At the PET-OMat-S (machine-learned potential) level, BaIrRhCu in R3m, no. 160 shows a C44 of 9.25 GPa and a Hill-averaged Poisson ratio of 0.338.